- monoclinic Ge3 S2 Se1 (P2$_{1}$/m, #11): r2SCAN with spin-orbit coupling E$_{inv}$ (r2SCAN, negative for inverted bands) -0.01 eV
- trigonal Ba1 Mg1 Pb1 Sb1 (P$\bar{3}$m1, #164): r2SCAN with spin-orbit coupling E$_{inv}$ (r2SCAN, negative for inverted bands) -1.05 eV
- CaGe2S2 (P-3m1): r2SCAN with spin-orbit coupling E$_{inv}$ (r2SCAN, negative for inverted bands) -0.18 eV
- orthorhombic Be6 Fe8 Os1 Si9 (Cmmm, #65): r2SCAN with spin-orbit coupling E$_{inv}$ (r2SCAN, negative for inverted bands) -0.07 eV